Calculations on Si substituting for Ni at the metastable form of the coincidence interface of Si-terminated NiSi2(111) with N-terminated TiN(111) (0.88 nm² per antisite atom, 7:12 surface unit cells, rotation angle 10.9°, misfit strains of -2.8% and -2.8% taken up by TiN) with DFT-r2SCAN (remark: not checked against measurements; an idealized interface, with no sites tried inside the TiN; the clean interface may be only metastable; the conductor would break within itself first; the fracture surfaces are metastable) yield a ΔE_seg^s, bulk NiSi2 substitutional site → NiSi2 fracture surface, antisite atom (negative if segregation is favored) of -3.10 eV.